Simulation summary

L12 Fe3Ga, transition: Curie; r2SCAN linear response; MFA Curie temperature from linear-response Jij: 1805 K; linear-response Curie–Weiss temperature ΘCW: 1805 K; linear-response magnon bandwidth W: 524 meV